Crystal	System	Method	Remark	Carbon 1s ionisation energy referred to the adsorbate-free surface's vacuum level after calibration against a single measured line [eV]
hydroxylated α-cristobalite SiO2(101) (single silanols, 4.9 OH/nm²)	C atom (in C7H11HfO2; bonded to 3 C and Hf) of the adsorbed product of the step O-Hf(MeCp)2(OMe)* + H2O → O-Hf(MeCp)(OH)(OMe)* + MeCpH (earlier: Hf(MeCp)2Me(OMe) binds at O-H and loses Me as CH4), adsorbed at a surface density of 0.61 × 10¹⁴ per cm²	r2SCAN ΔSCF on r2SCAN+rVV10 geometries	its lab check passed, but had no case like this; the product may have lower forms	290.66